Calculated properties

Calculations on n-type conduction in monoclinic Bi4Ti3O12 in Cc with r2SCAN + spin-orbit coupling yield a Seebeck coefficient at 600 K (doping 1e+18 per cm³) of -572 μV/K, a Seebeck coefficient at 600 K (doping 1e+19 per cm³) of -374 μV/K, a Seebeck coefficient at 600 K (doping 1e+20 per cm³) of -183 μV/K and a Seebeck coefficient at 600 K (doping 1e+21 per cm³) of -70 μV/K.
Calculations on electrons in BaSr5O6 in C2/m with HSE06 + spin-orbit coupling yield a highest power factor over relaxation time (300 K) of 11 ×10¹⁰ W/(m K² s), a highest power factor over relaxation time (600 K) of 30 ×10¹⁰ W/(m K² s) and a highest power factor over relaxation time (900 K) of 52 ×10¹⁰ W/(m K² s).